BaPtTeO₆ (P312, trigonal) by MS1 => reciprocal of the direction-averaged inverse hole effective mass 3.718 m_0
HfZrSn₂S₈ (Cm, monoclinic) by r²SCAN+D3(BJ) => reciprocal of the direction-averaged inverse hole effective mass 0.935 m_0, largest normal-mode wavenumber at the simulation cell's Brillouin-zone center 359.4 1/cm, mixing enthalpy with respect to P3m1 ZrSnS₄ and P3m1 HfSnS₄ 0.153 meV/atom
MgZnGeO₄ (Imma, orthorhombic) by PBEsol (remark: doubtful) => reciprocal of the direction-averaged inverse hole effective mass 1.351 m_0
CuGa₃P₂S₂ (P4̄m2, tetragonal) by r2SCAN => reciprocal of the direction-averaged inverse hole effective mass 0.435 m_0